* TiNb₂Ga₄ [I4/mmm], neutral gallium vacancy (VGa), 28-atom cell, μ_i = μ_i(pure element): MACE-MPA-0 (machine-learned potential) formation energy E_f 1.75 eV
* Zr8In2C3N3 [P-3m1], neutral In vacancy, 48-atom cell, from the pure elements: DFT (r2SCAN) formation energy E_f 3.02 eV